formula  symmetry  case  theory  remark  result
hexagonal YIr$_3$B$_2$  P6/mmm  r2SCAN structure  r2SCAN + SOC + Boltzmann transport with a constant mean free path  the same calculation in r2SCAN missed its lab check; so anisotropic that a polycrystal's value can lie far from the mean  weak-field ordinary Hall coefficient at 295 K with the magnetic field along the a axis 1.50 ×10⁻¹⁰ m³/C; weak-field ordinary Hall constant at 295 K for a c-axis field (positive if hole-like) -0.772 ×10⁻¹⁰ m³/C; 295 K ordinary Hall coeff. (low field, avg. over directions, − for electrons, + for holes) 0.744 ×10⁻¹⁰ m³/C
Nb2B3  Cmcm  r2SCAN structure, axes c < a < b  LAK + Boltzmann transport with a constant relaxation time  the same calculation in r2SCAN missed its lab check on Hall coefficients for a constant mean free path  weak-field ordinary Hall coefficient at 295 K with the magnetic field along the a axis -0.938 ×10⁻¹⁰ m³/C; initial slope dρ_H/dB of the ordinary Hall resistivity for B ∥ b at 295 K (negative if electron-like) -0.691 ×10⁻¹⁰ m³/C; weak-field ordinary Hall constant at 295 K for a c-axis field (positive if hole-like) -2.32 ×10⁻¹⁰ m³/C; 295 K ordinary Hall coeff. (low field, avg. over directions, − for electrons, + for holes) -1.32 ×10⁻¹⁰ m³/C
Mg2Hg  Pnma  r2SCAN structure, axes b < a < c  r2SCAN + Boltzmann transport with a constant relaxation time  this method missed its lab check on Hall coefficients for a constant mean free path; the mean Hall coefficient's sign depends on the scattering that is assumed  weak-field ordinary Hall coefficient at 295 K with the magnetic field along the a axis 2.04 ×10⁻¹⁰ m³/C; initial slope dρ_H/dB of the ordinary Hall resistivity for B ∥ b at 295 K (negative if electron-like) 0.111 ×10⁻¹⁰ m³/C; weak-field ordinary Hall constant at 295 K for a c-axis field (positive if hole-like) 2.24 ×10⁻¹⁰ m³/C; 295 K ordinary Hall coeff. (low field, avg. over directions, − for electrons, + for holes) 1.47 ×10⁻¹⁰ m³/C
Hf2Co  Fd-3m  r2SCAN structure  PBEsol + Boltzmann transport with a constant relaxation time  the same calculation in r2SCAN missed its lab check on Hall coefficients for a constant mean free path  ordinary R$_H$ (295 K, B → 0) -0.372 ×10⁻¹⁰ m³/C
monoclinic Pd$_3$Bi$_2$S$_2$  C2/m  r2SCAN structure, axes c < b < a  r2SCAN + SOC + Boltzmann transport with a constant relaxation time  the same calculation in r2SCAN missed its lab check on Hall coefficients for a constant mean free path; so anisotropic that a polycrystal's value can lie far from the mean  295 K ordinary Hall coeff. (low field, avg. over directions, − for electrons, + for holes) 0.945 ×10⁻¹⁰ m³/C
rhombohedral NbBe$_3$  R-3m  r2SCAN structure  HSE06 + Boltzmann transport with a constant mean free path  the same calculation in r2SCAN missed its lab check  weak-field ordinary Hall coefficient at 295 K with the magnetic field along the a axis -3.28 ×10⁻¹⁰ m³/C; weak-field ordinary Hall constant at 295 K for a c-axis field (positive if hole-like) -3.25 ×10⁻¹⁰ m³/C; 295 K ordinary Hall coeff. (low field, avg. over directions, − for electrons, + for holes) -3.27 ×10⁻¹⁰ m³/C
trigonal niobium hemicarbide  P-3m1  r2SCAN structure  LAK + Boltzmann transport with a constant relaxation time  the same calculation in r2SCAN missed its lab check on Hall coefficients for a constant mean free path; the lattice has imaginary phonons at 295 K in one or more functionals  weak-field ordinary Hall coefficient at 295 K with the magnetic field along the a axis -31.6 ×10⁻¹⁰ m³/C; weak-field ordinary Hall constant at 295 K for a c-axis field (positive if hole-like) -22.6 ×10⁻¹⁰ m³/C; 295 K ordinary Hall coeff. (low field, avg. over directions, − for electrons, + for holes) -28.6 ×10⁻¹⁰ m³/C
tetragonal SrAg$_2$Si$_2$  I4/mmm  r2SCAN structure  LAK + Boltzmann transport with a constant mean free path  the same calculation in r2SCAN missed its lab check; a component's sign depends on the scattering that is assumed  weak-field ordinary Hall coefficient at 295 K with the magnetic field along the a axis -0.624 ×10⁻¹⁰ m³/C; weak-field ordinary Hall constant at 295 K for a c-axis field (positive if hole-like) 0.145 ×10⁻¹⁰ m³/C; 295 K ordinary Hall coeff. (low field, avg. over directions, − for electrons, + for holes) -0.368 ×10⁻¹⁰ m³/C
tetragonal Al$_4$Ca  I4/mmm  r2SCAN structure  r2SCAN + Boltzmann transport with a constant mean free path  this method missed its lab check; the mean Hall coefficient's sign depends on the scattering that is assumed; the bands' parts of the mean Hall coefficient nearly cancel, so unequal scattering could change even its sign; so anisotropic that a polycrystal's value can lie far from the mean  weak-field ordinary Hall coefficient at 295 K with the magnetic field along the a axis -3.74 ×10⁻¹⁰ m³/C; weak-field ordinary Hall constant at 295 K for a c-axis field (positive if hole-like) -1.27 ×10⁻¹⁰ m³/C; 295 K ordinary Hall coeff. (low field, avg. over directions, − for electrons, + for holes) -2.92 ×10⁻¹⁰ m³/C
Nb2SnC MAX phase  P63/mmc  r2SCAN structure  r2SCAN + SOC + Boltzmann transport with a constant mean free path  the same calculation in r2SCAN missed its lab check; a component's sign depends on the scattering that is assumed  weak-field ordinary Hall coefficient at 295 K with the magnetic field along the a axis -3.56 ×10⁻¹⁰ m³/C; weak-field ordinary Hall constant at 295 K for a c-axis field (positive if hole-like) 0.788 ×10⁻¹⁰ m³/C; 295 K ordinary Hall coeff. (low field, avg. over directions, − for electrons, + for holes) -2.11 ×10⁻¹⁰ m³/C
orthorhombic Lu$_2$Pt  Pnma  r2SCAN structure, axes b < a < c  LAK + Boltzmann transport with a constant mean free path  the same calculation in r2SCAN missed its lab check; a component's sign depends on the scattering that is assumed; so anisotropic that a polycrystal's value can lie far from the mean  weak-field ordinary Hall coefficient at 295 K with the magnetic field along the a axis -1.32 ×10⁻¹⁰ m³/C; initial slope dρ_H/dB of the ordinary Hall resistivity for B ∥ b at 295 K (negative if electron-like) -0.779 ×10⁻¹⁰ m³/C; weak-field ordinary Hall constant at 295 K for a c-axis field (positive if hole-like) 1.77 ×10⁻¹⁰ m³/C; 295 K ordinary Hall coeff. (low field, avg. over directions, − for electrons, + for holes) -0.112 ×10⁻¹⁰ m³/C
orthorhombic elemental barium  Cmcm  r2SCAN structure, axes a < c < b  PBEsol + Boltzmann transport with a constant mean free path  the same calculation in r2SCAN missed its lab check; the structure isn't fully relaxed; the lattice has imaginary phonons at 295 K in one or more functionals  weak-field ordinary Hall coefficient at 295 K with the magnetic field along the a axis 0.872 ×10⁻¹⁰ m³/C; initial slope dρ_H/dB of the ordinary Hall resistivity for B ∥ b at 295 K (negative if electron-like) 8.79 ×10⁻¹⁰ m³/C; weak-field ordinary Hall constant at 295 K for a c-axis field (positive if hole-like) 26.1 ×10⁻¹⁰ m³/C; 295 K ordinary Hall coeff. (low field, avg. over directions, − for electrons, + for holes) 11.9 ×10⁻¹⁰ m³/C